DFT results

r²SCAN+rVV10 run on clean (001) face of HfO2 in the monoclinic phase, Cl atom (bonded to Si, and to 2 Hf of the surface; one of 2 alike) of intact adsorbed Si2Cl6, surface concentration Γ = 0.95 nm⁻² (remark: the surface is metastable, as it has a lower form; at best metastable, as a reacted form is lower) finished: d(Cl–Si) = 2.22 Å, distance from Cl to the nearest surface Hf atom = 2.70 Å, maximum bond length r_max(Cl–Hf_surf) = 2.98 Å, vertical offset Δz from the highest non-H atom of the pre-adsorption surface = 1.2 Å
hybrid DFT (HSE06) run on 3C-silicon carbide, W-for-Si substitution (WSi), 3C polytype, charge 0, spin 1, about Td symmetry, nucleus: Si with 4 C at 1.88 to 1.89 Å, 5.35 Å from the atom with the most spin, mean of 12 alike finished: net spin within the atom's Voronoi cell = 0.001 electrons